Simulation summary

Compound, Space group, Method, Spin-fluctuation repulsion parameter μₛ
Zr2CN, "R-3m, rhombohedral", DFT-LDA, 0.03